First-principles data

crystal; space group; theory; mean imaginary dielectric constant ε₂ due to interband transitions at wavelengths of 800 to 2500 nm
Au; R-3m, rhombohedral; r²SCAN; 0.00
Nb6NiSn2; P-62m, hexagonal; r²SCAN; 44
ZrBeCd; Cmcm; r²SCAN; 26
CoIrSi; P4/nmm; r²SCAN; 25
Mn2Ti3W; P4/mmm, tetragonal; r²SCAN; 46
AuPt6Zn5; Immm, orthorhombic; r²SCAN; 26
Ge4La3Ni4; Immm, orthorhombic; r²SCAN; 30
GaHfNi6; P4/mmm, tetragonal; r²SCAN; 40
As2BaIr; Cmcm, orthorhombic; r²SCAN; 26
N4Sc3Ti; Cmmm, orthorhombic; r²SCAN; 0.98
La4PTe3; Cmmm; r²SCAN+rVV10; 15
As4Rh6Zn; P-6m2, hexagonal; r²SCAN; 32